DFT results

* monoclinic Ba4PIBr4 [Cm, no. 8]: PBEsol (remark: doubtful: the cell and its end members may not have kept one structure) Ba4PI5–Ba4PBr5 mixing energy (C2/m endmembers as reference) 4.211 meV per atom